Q: What does ωB97M-V//r2SCAN+rVV10 with a CCSD(T) cluster correction give for the reaction GeH2(g) + H* → GeH3* (insertion in a surface bond) at a surface Si atom on Si(110)-H surface (1.25 nm² cell) (remark: not checked against measurements)?
A: The E_ads before reaction (negative = bound) is -0.69 eV and the energy of reaction, from isolated reactants to product is -2.03 eV.

Q: What does RPBE//r2SCAN+rVV10 give for the etch step (*NH)2(*O)SiF + H(g) → (*NH)(*O)SiHF + *NH• (H• breaking the Si-N back bond, from the Si side; NH in place of two of the site's O neighbours) on α-cristobalite SiO2(101) with 4.9 single Si-OH groups per nm² (1.63 nm² cell) (remark: not checked against measurements)?
A: The E_ads before reaction (negative = bound) is 0.08 eV.